Computed values

We ran DFT-r2SCAN on HfGe2SiO8 (Pmmm) and found that its calculated VBM–CBM gap is 2.21 eV.